Cu(111) (clean surface), surface Cu atom (bonded to 9 Cu, and to Cd of the adsorbate; level with the adsorbate-free surface's top heavy atom; one of 3 alike) beside reacted CdMe2 (split into CH3Cd (on Cu) and CH3 (on Cu)), coverage 1.14 per nm² by r2SCAN ΔSCF on r2SCAN+rVV10 geometries (remark: its lab check passed, but had no case like this; other products may be lower) → Cu 2p3/2 core-level binding energy relative to EF (calibrated against one experimental peak) 932.70 eV, Cu 2p3/2 chemical shift referenced to the substrate's own Cu 2p3/2 line -0.10 eV, Cu 2p3/2 XPS shift due to initial-state effects, measured from the substrate's own peak -0.13 eV, relaxation contribution to the Cu 2p3/2 chemical shift with respect to the substrate peak 0.03 eV